According to HSE, SrGeSi5N8 [Cm, no. 8] has a V/N of 12.0 Å^3/atom.